First-principles data

initially clean Au(111) after adsorption of 6.9 O atoms per nm² (periodic surface cell, 0.87 nm² in area) was studied in r2SCAN+rVV10 (remark: a rebuilt layer, which a real surface needn't reach), where its number of broken back bonds in the cell equals 10.
Within r2SCAN+rVV10, initially bare InP(110), after adsorbing 10.9 H per nm² (1.47 nm² cell) (remark: a rebuilt layer, which a real surface needn't reach) is found to have a number of broken back bonds in the cell of 4.
Within r2SCAN+rVV10, rearranged bare monoclinic ZrO$_{2}$(001) after replacement of 2.8 O/nm² with 2 F each (periodic surface cell, 1.07 nm² in area) is found to have a number of broken back bonds in the cell of 0.
Within r2SCAN+rVV10, 4H-SiC(000$\bar{1}$) with each top C singly capped by H, 12.2 H per nm² of which are replaced by F (periodic surface cell, 0.98 nm² in area) (remark: a rebuilt layer, which a real surface needn't reach; on the hexagonally stacked one of this polytype's two terraces) is found to have a number of broken back bonds in the cell of 12.